DFT results

formula; space group; case; functional; remark; result
tetragonal HfAuAg (100) surface; P4/nmm, no. 129; 5.1 Å thick; HISS+SOC; doubtful: it includes the strain energy of another functional's geometry; surface energy 1.74 J/m²
monoclinic BeCdZn2S4; Cm, no. 8; -; LDA; -; "calculated widest gap near the Fermi level 1.802 eV; calculated gap between filled and empty levels 1.802 eV"